Q: What does r²SCAN+rVV10 give for C12H21NO2 in P-1?
A: The formation enthalpy is -0.2 eV/atom.

Q: What does DFT-r2SCAN give for cubic rubidium hexafluorogermanate?
A: The formation enthalpy is -3.0 eV/atom.